Simulation summary

| Compound | Space group | Case | Method | Lattice parameter a [Å] | b-axis lattice constant [Å] | Cell parameter along the c axis [Å] | d_min(Br–Br) [Å] |
|---|---|---|---|---|---|---|---|
| Pb8Sn4S9BrSe2 | Cm, monoclinic | far pair | rVV10 | 12.22 | 17.12 | 12.83 | 7.405 |